- pristine ruthenium (0001) substrate, C atom (in C2H6NSi; bonded to 3 H and N; one of 2 alike) of reacted SiH3(NMe2) (split into C2H6NSi (on Ru) and 3 × H (on Ru)), coverage 0.99 per nm²: r²SCAN ΔSCF on r²SCAN+rVV10 geometries (remark: not checked against measurements; other products may be lower) initial-state part of the C 1s shift (relative to C bonded to 3 H and N in gaseous SiH3(NMe2), after adding the adsorbate-free surface's work function) 1.03 eV